With ωB97X-D3(BJ), we obtain for the gas-phase oxidative addition Ru(tmm)(CO)2 + Cl2 → Ru(tmm)Cl2(CO)2 (tmm: trimethylenemethane) (remark: a species has a lower, rearranged form) an interatomic distance across the former Cl–Cl bond in the product of 4.57 Å, a MBO of the cleaved Cl–Cl bond in the product of 0.03, a length of the new ruthenium–chlorine bond in the reaction product of 2.41 Å, a Ru–Cl Mayer bond order in the product (new bond) of 0.88 and a Hirshfeld charge at the Ru center of the product of 0.37 e.